{"formula": "Au5Ag", "sg": "Cmmm", "xc": "DFT-r2SCAN", "longest distance from Ag to its first shell of neighbours [Å]": 2.921}
{"formula": "Na2ThSb2", "sg": "P-3m1", "xc": "DFT-PBEsol", "bulk modulus [GPa]": 37}
{"formula": "scheelite-type BaMoO4", "case": "-0.75% equibiaxial strain in (001)", "xc": "DFT-r2SCAN", "energy relative to the unstrained cell [meV/atom]": 0.645, "mean in-plane stress, positive in tension [GPa]": -0.827}
{"formula": "AlIn3P2AsSb", "sg": "P1", "xc": "DFT-HSE06", "volume [Å³/atom]": 27.0}
{"formula": "TaRh2Cu", "sg": "Fm-3m", "xc": "DFT-PBEsol", "density of states within about 0.2 eV of the Fermi level [states/eV per atom]": 0.250, "mean Fermi velocity [10⁵ m/s]": 4.749, "Drude plasma energy (mean over directions) [eV]": 3.530, "resistivity times mean free path, ρλ (mean over directions) [10⁻¹⁶ Ω m²]": 21.94}
{"formula": "Hf2CN4", "sg": "P-3m1", "xc": "DFT-PBEsol", "hole mass (harmonic mean over directions) [m_e]": 1.280, "shear modulus (Hill average) [GPa]": 32.61, "Young's modulus (Hill average) [GPa]": 92.16, "elastic constant C11 [GPa]": 232.8, "elastic constant C12 [GPa]": 163.7}
{"formula": "Fr2NaGaCl6", "sg": "Fm-3m", "xc": "DFT-PBEsol", "mean electron mass [m_e]": 0.43}
{"formula": "Nb5Cu", "sg": "Cmmm", "xc": "DFT-HSE06", "density of states within about 0.2 eV of the Fermi level [states/eV per atom]": 0.838}
{"formula": "Ca2AgZn2", "sg": "Immm", "xc": "DFT-PBEsol", "energy of formation [eV/atom]": -0.27}
{"formula": "BaZn4Ge2Si", "sg": "P4/mmm", "xc": "SevenNet-l3i5 (machine-learned potential)", "volume [Å³/atom]": 20.4}
{"formula": "Ca2HgP2", "sg": "I4/mmm", "xc": "SOGGA", "computed band gap [eV]": 0.00}
{"formula": "SnHfSiGeO7", "sg": "P1", "case": "-2.4% uniaxial strain along [001]", "xc": "PET-OMAD-S (machine-learned potential)", "volume [Å³/atom]": 12.9}
{"formula": "K4Li4TeSe3", "sg": "Pm", "xc": "DFT-PBEsol", "bulk modulus [GPa]": 23}
{"formula": "V3Ni2", "sg": "I4/mmm", "case": "+2% strain applied along the [001] axis", "xc": "DFT-r2SCAN", "lattice constant a [Å]": 2.487, "lattice constant c [Å]": 19.45, "density [g/cm³]": 7.459, "mean distance to the nearest neighbour [Å]": 2.487, "shortest distance from Ni to its first shell of neighbours [Å]": 2.487, "longest distance from Ni to its first shell of neighbours [Å]": 2.605}
{"formula": "Lu4Se5S", "sg": "P-1", "case": "on the lattice of Y4Se5S", "xc": "DFT-r2SCAN", "remark": "without LO-TO splitting", "top optical phonon [cm-1]": 248}
{"formula": "KLi4CuO2Se", "sg": "P4/mmm", "xc": "vdW-DF3-opt1", "volume [Å³/atom]": 16.3}